DFT results

r²SCAN-D4//ωB97X-D3(BJ) gives the gas-phase dissociative ionization e⁻ + YO(OH) → YO + OH⁺ + 2 e⁻ (remark: not checked against measurements) a thermochemical reaction threshold ΔE(0 K) of 17.54 eV. rev-vdW-DF2 predicts that an ordered monolayer of the alkene C12H7F17 (Si-H* + R-CH=CH2 → Si-CH2CH2R*, R = 1H,1H,2H,2H-perfluorodecyl) on Si(111), with one H on each top Si atom (2.23 molecules per nm², 2 per cell) (remark: this kind of calculation missed its lab check; such tilts were far too large) has an average tail tilt angle from the surface normal of 56.5 degrees. r²SCAN+rVV10 gives SF4/fluorinated α-Al2O3(0001) (15.3 bridging F nm⁻²) (coverage 0.73 per nm², intact) a net Bader charge of the adsorbate of 0.00 e and a change in vacuum level on adsorption of 0.13 eV. DD-PBE0 on HSE06 geometries predicts that the complex formed by interstitial oxygen and interstitial oxygen in alpha-quartz SiO2 (charge +1, spin 1/2, about C2 symmetry, nucleus: O with 2 Si at 1.64 Å, 2.08 Å from the atom with the most spin, mean of 2 alike) has an isotropic part of the ¹⁷O hyperfine tensor of 3.42 MHz, a ¹⁷O dipolar hyperfine coupling T (A∥ = a_iso + 2T) of 3.36 MHz and a spin density integrated over the atom's Voronoi cell of -0.020 electrons. r²SCAN+rVV10 predicts that a freestanding nanosheet of polar Pmn2_1-phase HfO2 with (100) faces and 5 cation layers (indexed on a 3.4 × 5.1 × 3.8 Å cell, bare) (remark: not checked against measurements; the k-mesh can miss a band edge) has an electron affinity measured from the bulk EC to the mean of the two surface vacuum levels of 1.36 eV. HSE06 on r²SCAN geometries predicts that an In atom (neighbours O at 2.02, 2.05, 2.08, 2.32 and 2.33 Å; nearest metal Ga at 3.13 Å; 5.38 Å from the defect) at an O vacancy (charge +1; the missing O was bonded to 1 Ga and 2 Zn; nearest metals Zn at 1.8 Å, Zn at 2.6 Å, Ga at 3.5 Å, Zn at 3.6 Å and Zn at 3.6 Å) in amorphous InGaZnO4 (remark: a learned potential made the glass; it may ionize in a larger cell; this form is never the stable one in HSE06) has a l = 0 component of the spin population in the atom's PAW augmentation sphere of 0.001 electrons, a spin-up minus spin-down p occupancy of the atom's PAW sphere of 0.000 electrons and a d component of the site-projected spin magnetisation (PAW sphere) of 0.000 electrons. LAK + defect scattering theory gives off-center N on Si's site in NiSi2 (Fm-3m) (remark: not checked against measurements; the real crystal may never be dilute in its defects; a host atom left its site as it relaxed) a dρ_0/dc (c → 0) of 29.9 μΩ cm per at.%. r²SCAN+rVV10 + harmonic transition-state theory on rescaled rev-vdW-DF2 geometries and vibrations gives P diffusion into the Ir(111) surface (1.7 P atoms/nm², from its most stable site on the surface to that 2.15 to 4.3 Å deep) (remark: not checked against measurements; the saddle leads to a state with a displaced host atom) a common logarithm of the first-order rate constant (s⁻¹) at 200 °C of -46.7, a common logarithm of the first-order rate constant (s⁻¹) at 300 °C of -36.3 and a common logarithm of the first-order rate constant (s⁻¹) at 400 °C of -29.1. ωB97M-V//ωB97X-D3(BJ) gives gaseous Si(nBu)Cl3 (name: butyltrichlorosilane) a Cl 3p component of the MO hosting the attached electron after geometry relaxation of the anion of 35 %, a Si 3p component of the MO hosting the attached electron after geometry relaxation of the anion of 31 %, a Si 3s component of the MO hosting the attached electron after geometry relaxation of the anion of 25 %, a portion of the geometry-optimised anion's extra-electron orbital falling outside the shells occupied in the free atoms of 5 % and an RMS radius of the excess-electron orbital in the relaxed anion of 2.1 angstrom. rev-vdW-DF2 gives CHCHCHCCH(a) → CHCHCH(a) + CHC(a) at the Al-terminated RuAl(100) surface (remark: not checked against measurements) a ΔEr (each adsorbed species calculated separately) of 0.59 eV. transition-state theory on HSE06-D3(BJ)//r²SCAN+rVV10 predicts that the reaction OH* + BuSH → SBu* + H2O (BuSH = butanethiol) on amorphous WO3 surface bearing 4.1 OH groups per square nanometer, a model of the native oxide on W metal (1.46 nm² cell, gas at 10 Pa) (remark: r2SCAN+rVV10 missed its lab check on sticking probabilities; an upper limit; from a constrained structure, not a true saddle; one patch of a glass that a learned potential made; with estimated vibrations) has an Arrhenius parameter Ea for the rate constant from the adsorbed state at 250 °C of 1.57 eV, a log10 of the rate constant from the adsorbed state in s⁻¹ at 250 °C of -2.2 and a base-10 logarithm of the reactive sticking coefficient, 250 °C of -10.8. transition-state theory on r²SCAN+rVV10 predicts that the reaction N-H* + Hf(NMe2)4 → N-Hf(NMe2)3* + HNMe2 (Hf(NMe2)4 = tetrakis(dimethylamido)hafnium) at a full inhibitor layer of butanal (bound by butanal → C4H8O*; 0.9 per nm²) on amorphous Si3N4 with 4.3×10¹⁴ cm⁻² NH2 and 4.3×10¹⁴ cm⁻² NH (1.16 nm² cell, gas at 10 Pa) (remark: not checked against measurements; its edge-sharing tetrahedra may be unusually reactive; one patch of a glass that a learned potential made; the slab has a lower form; with estimated vibrations) has a lg(r_net / s⁻¹) per site, competing pathways excluded, T = 150 °C of 3.2, a lg(r_net / s⁻¹) per site, competing pathways excluded, T = 250 °C of 1.2 and a lg(r_net / s⁻¹) per site, competing pathways excluded, T = 350 °C of -0.1.